C15 ZrV2 (Fd-3m), (110) plane strained biaxially by -1% | AM05 | near-Fermi-level density of states (DOS, window half-width ≈ 0.2 eV) 1.868 states/eV per atom
wurtzite AlN (P63mc), on the lattice of GaN | RPBE | ε_∞ (isotropic average) 4.682 | orientationally averaged refractive index in the long-wavelength limit 2.164 | birefringence (n_e − n_o) 0.058; vs experiment: unstrained AlN (P63mc): electronic permittivity = 4.6, refractive index = 2.15 (infrared)
ordered Ge0.25Si0.75 (P-6m2), +1.5% (11-20) biaxial strain, out-of-plane dimension fixed | GFN1-xTB (tight binding) | wavenumber of the lowest-lying optical phonon at the Brillouin zone centre (negative if imaginary) 62.57 cm⁻¹
InGaN2 (P-4m2) | DFT-LDA (remark: without LO-TO splitting) | highest-frequency Γ mode without LO–TO splitting 632 cm⁻¹
GeSi2N4 (P21/m) | GGA-PBEsol | formation energy per atom -0.9 eV atom⁻¹
K2MgO2 (Immm) | GGA-PBEsol | B_0 43 GPa
Sn3N4 (I-43d) | PBE0@PBE | calculated minimum direct band gap 1.593 eV; vs experiment: Sn3N4 (γ, spinel, Fd-3m): band gap = 1.6 eV (direct, approximate)
TiW (Cmmm), +3.6% axial strain along [001] at fixed cross-section | GGA-PBE (remark: without LO-TO splitting) | highest-frequency Γ mode without LO–TO splitting 209 cm⁻¹